With PBEsol, we obtain for CoZnO$_2$ (No. 156) (+1.5% (0001) biaxial strain) (remark: not the ground state; doubtful) a DOS near E$_F$ (about ±0.2 eV) of 0.407 states/eV per atom and a spin polarisation of the electronic states near the Fermi level of -94.81 %.
Calculations on TiW (No. 221) (+1.2% strain applied along the [111] axis) with PBEsol yield a DOS near E$_F$ (about ±0.2 eV) of 1.619 states/eV per atom, an average Fermi velocity of 4.581 10⁵ m/s, a strain energy of 1.161 meV/atom and an axial stress under uniaxial loading (tensile positive) of 2.006 GPa.
Calculations on CoCuSn$_2$ (No. 164) (-1.5% biaxial strain parallel to (11$\bar{2}$0), zero out-of-plane strain) with PBEsol yield a DOS near E$_F$ (about ±0.2 eV) of 0.605 states/eV per atom, an average Fermi velocity of 5.644 10⁵ m/s, a strain energy of 7.134 meV/atom and a mean in-plane stress σ$_∥$ (positive = tensile) of -4.205 GPa.
Calculations on NiIr2 (Immm) with rSCAN yield a DOS near E$_F$ (about ±0.2 eV) of 1.084 states/eV per atom and an average Fermi velocity of 3.741 10⁵ m/s.
With LDA, we obtain for Mn$_2$Ni$_4$ZnGe (No. 12) (+2.4% strain applied along the [001] axis) a DOS near E$_F$ (about ±0.2 eV) of 0.540 states/eV per atom, a spin polarisation of the electronic states near the Fermi level of -11.75 % and a largest atomic spin magnetic moment of 3.467 μB.
With PBEsol, we obtain for PdNi$_3$Ge$_4$ (No. 6) (P = 4.5 GPa) a DOS near E$_F$ (about ±0.2 eV) of 0.326 states/eV per atom.
With GFN1-xTB (tight binding), we obtain for PbSi$_4$C$_3$Ge$_2$ (No. 156) (cell parameters taken from SnSi$_4$C$_3$Ge$_2$) a DOS near E$_F$ (about ±0.2 eV) of 0.185 states/eV per atom.
With LDA, we obtain for 1T-platinum diselenide (No. 164) (+1% strain applied along the [0001] axis) a DOS near E$_F$ (about ±0.2 eV) of 0.251 states/eV per atom, an average Fermi velocity of 4.838 10⁵ m/s, a strain energy of 0.198 meV/atom and an axial stress under uniaxial loading (tensile positive) of 0.519 GPa.
With PBEsol, we obtain for C15 LuAl$_2$ (+1.5% biaxial strain parallel to (001), zero out-of-plane strain) a DOS near E$_F$ (about ±0.2 eV) of 0.594 states/eV per atom.
With PBEsol, we obtain for AuCu3-type YIn3 (Pm-3m) a DOS near E$_F$ (about ±0.2 eV) of 0.477 states/eV per atom.
Calculations on PtPd3SiGe3 (Pm) with PBEsol yield a DOS near E$_F$ (about ±0.2 eV) of 0.293 states/eV per atom.
Calculations on Ru2Ni (P-3m1) with LDA yield a DOS near E$_F$ (about ±0.2 eV) of 1.355 states/eV per atom and an average Fermi velocity of 3.775 10⁵ m/s.
Calculations on Ti$_3$MoSi$_4$ (No. 47) (-0.75% (010) biaxial strain) with vdW-DF-cx yield a DOS near E$_F$ (about ±0.2 eV) of 0.606 states/eV per atom.
Calculations on NbW$_2$CN$_2$ (No. 5) with PBE yield a DOS near E$_F$ (about ±0.2 eV) of 0.301 states/eV per atom.
Calculations on MoCrNi$_2$ (No. 123) (+1.2% (001) biaxial strain) with PBE (remark: doubtful) yield a DOS near E$_F$ (about ±0.2 eV) of 1.205 states/eV per atom, an average Fermi velocity of 2.949 10⁵ m/s, a strain energy of 3.552 meV/atom and a mean in-plane stress σ$_∥$ (positive = tensile) of 3.870 GPa.
Calculations on RuCoPtSi6 (P3m1) with r²SCAN yield a DOS near E$_F$ (about ±0.2 eV) of 0.345 states/eV per atom.